Compound; System; Method; Remark; Ru 3d5/2 binding energy (referenced to the Fermi level, calibrated to one measured line) [eV]; ΔBE(Ru 3d5/2) vs. the substrate peak [eV]
clean Ru(0001); "surface Ru atom (bonded to 9 Ru, and to Ru of the adsorbate; level with the adsorbate-free surface's top heavy atom) beside the adsorbed product of the step RuO4 → RuO3* + O*, 0.99 nm⁻² coverage"; PBEsol ΔSCF on r²SCAN+rVV10 geometries; "its lab check passed, but had no case like this; the product may have lower forms"; 279.74; -0.25